Calculated properties

When the Pna21 MgSiN2(010)/R-3c Ga2O3(01-12) interface is calculated with r2SCAN+rVV10 with HSE06 band edges, the VBM of MgSiN2 relative to Ga2O3 is 0.895 eV and the CBM of MgSiN2 relative to Ga2O3 is 1.85 eV.
We ran r2SCAN+rVV10 with HSE06 band edges on Imma Zn2SnO4(100) [spinel (110)] on P42/nmc ZrO2(100) and found that its VBM of Zn2SnO4 relative to ZrO2 is 1.02 eV and its CBM of Zn2SnO4 relative to ZrO2 is -1.86 eV.
We ran r2SCAN+rVV10 with HSE06 band edges on the P4/nmm BiOCl(001)/P4/nmm SnO(001) interface and found that its VBM of BiOCl relative to SnO is -3.49 eV and its CBM of BiOCl relative to SnO is -0.372 eV.
We ran r2SCAN+rVV10 with HSE06 band edges on the Fm-3m RbF(100)/P4mm BaTiO3(100) interface, fit 2 and found that its VBM of RbF relative to BaTiO3 is -1.92 eV and its CBM of RbF relative to BaTiO3 is 2.54 eV.